First-principles data

When an In atom (bonded to 5 O; 3.52 Å from the defect) at an O vacancy (charge +2; the missing O was bonded to 1 In, 1 Ga and 1 Zn; nearest metals In at 2.2 Å, Zn at 2.7 Å, Ga at 2.8 Å, Zn at 3.0 Å and Zn at 3.2 Å) in low-density amorphous InGaZnO4 (5.24 g/cm³) is calculated with r²SCAN (remark: such values missed their lab check, which had only other elements; a learned potential made the glass; the sign means little, as η is near 1), the ¹¹⁵In NQCC (C_Q) is 148 MHz and the quadrupole asymmetry parameter η is 0.92.